Computed values

OH-terminated α-cristobalite SiO2(101) bearing 4.9 single Si–OH groups per square nanometer, O atom (in C2H5Cl2HfO2; bonded to C and Hf; accepting an H bond from O) of the adsorbed product of the step O-HfCl3* + glycol → O-HfCl2(OCH2CH2OH)* + HCl (earlier: HfCl4 binds at O-H and loses Cl as HCl), areal coverage of 0.61 per square nanometer by r2SCAN+rVV10 (remark: the product may have lower forms) → d(O–C) 1.41 Å, d(O–Hf) 1.98 Å, H···A contact length of the accepted hydrogen bond (D = O) 1.67 Å, perpendicular height above the outermost heavy atom of the adsorbate-free substrate 1.1 Å
bare Rh(111), O atom (in CO; bonded to C) of reacted Co(CO)3(NO) (split into C2CoNO3 (on Rh) and CO (on Rh)), coverage 1.01 per nm² by r2SCAN+rVV10 (remark: other products may be lower) → d(O–C) 1.18 Å, perpendicular height above the outermost heavy atom of the adsorbate-free substrate 2.6 Å
Ir(111) slab with a p(2×2) array of O adatoms in threefold fcc positions (¼ monolayer), O atom (bonded to C, and to Ir of the surface) of intact adsorbed HCOOH, areal coverage of 0.98 per square nanometer by r2SCAN+rVV10 → d(O–C) 1.23 Å, d(O–Ir_surf) 2.14 Å, perpendicular height above the outermost heavy atom of the adsorbate-free substrate 0.9 Å
bare Si(100) p(2×2) surface with tilted dimers, O atom (in C4H10AlO; bonded to C and Al, and to Si of the surface) of reacted AlMe2(OiPr) (split into C4H10AlO (on Si) and CH3 (on Si)), areal coverage of 0.85 per square nanometer by r2SCAN+rVV10 (remark: other products may be lower) → d(O–C) 1.48 Å, d(O–Al) 1.84 Å, d(O–Si_surf) 1.81 Å, perpendicular height above the outermost heavy atom of the adsorbate-free substrate 1.1 Å
Ru(0001) with 1 ML of H in fcc sites, O atom (in C2H2F3O2; bonded to C, and to 3 Ru of the surface) of reacted CF3COOH (turned into C2H2F3O2 (with H from the slab, on Ru)), areal coverage of 0.99 per square nanometer by r2SCAN+rVV10 (remark: other products may be lower) → d(O–C) 1.41 Å, smallest r(O–Ru) to a substrate atom 2.15 Å, d_max(O–Ru) to the surface 2.19 Å, perpendicular height above the outermost heavy atom of the adsorbate-free substrate 1.6 Å
hydroxylated m-HfO2(-111) slab with 2.3 singly coordinated and 2.3 bridge-bonded OH groups per nm² of surface, O atom (in C8H8O2Ru; bonded to C) of the adsorbed product of the step Ru(chd)(CO)3 → Ru(chd)(CO)2* + CO (chd = 1,3-cyclohexadiene), areal coverage of 0.76 per square nanometer by r2SCAN+rVV10 (remark: the product may have lower forms) → d(O–C) 1.15 Å, perpendicular height above the outermost heavy atom of the adsorbate-free substrate 3.3 Å
amorphous Si3N4 with 4.3 NH2 and 4.3 NH per nm², O atom (bonded to C, and to Si of the surface) of intact adsorbed MeCHO, coverage 0.86 per nm² by r2SCAN+rVV10 (remark: one small patch, and a learned potential made the glass; the surface is metastable, as it has a lower form; at best metastable, as a reacted form is lower) → d(O–C) 1.39 Å, d(O–Si_surf) 1.76 Å, perpendicular height above the outermost heavy atom of the adsorbate-free substrate -0.3 Å
O-covered Mo(110) (0.50 ML, threefold sites, 2×1), O atom (bonded to C and Si, and to Mo of the surface) of intact adsorbed SiMe3(OMe), areal coverage of 0.89 per square nanometer by r2SCAN+rVV10 (remark: at best metastable, as a reacted form is lower) → d(O–C) 1.44 Å, d(O–Si) 1.73 Å, d(O–Mo_surf) 2.47 Å, perpendicular height above the outermost heavy atom of the adsorbate-free substrate 1.2 Å